Computed values

CsTm(SeO₃)Cl₂ (space group P2₁/c, no. 14) by DFT (r2SCAN) => electrons per atom (filled shells, Cs 5p) 6.0, band centre from the valence band top (filled shells, Cs 5p) -5.78 eV, electrons per atom (filled shells, Tm 5d) 1.2, band centre from the valence band top (filled shells, Tm 5d) -2.35 eV, electrons per atom (filled shells, Se 4p) 2.1, band centre from the valence band top (filled shells, Se 4p) -4.52 eV
FeNb₂Se₄ (space group C2/m, no. 12) by DFT (r2SCAN) => electrons per atom (filled shells, Fe 3d) 6.5, band centre from the Fermi level (filled shells, Fe 3d) -3.05 eV, electrons per atom (filled shells, Nb 4d) 4.2, band centre from the Fermi level (filled shells, Nb 4d) -2.69 eV, electrons per atom (filled shells, Se 4p) 4.5, band centre from the Fermi level (filled shells, Se 4p) -3.76 eV
Y₃Ga₅ (space group Cmcm, no. 63) by DFT (r2SCAN) => electrons per atom (filled shells, Y 4d) 2.1, band centre from the Fermi level (filled shells, Y 4d) -1.99 eV, electrons per atom (filled shells, Ga 4s) 1.1, band centre from the Fermi level (filled shells, Ga 4s) -6.18 eV, electrons per atom (filled shells, Ga 4p) 2.1, band centre from the Fermi level (filled shells, Ga 4p) -2.61 eV
C₈H₂₀Cl₂N₂O₃Pt (space group P1̄, no. 2) by r²SCAN+rVV10 => electrons per atom (filled shells, C 2p) 2.9, band centre from the valence band top (filled shells, C 2p) -4.62 eV, electrons per atom (filled shells, O 2p) 4.8, band centre from the valence band top (filled shells, O 2p) -3.14 eV, electrons per atom (filled shells, Cl 3p) 5.5, band centre from the valence band top (filled shells, Cl 3p) -1.56 eV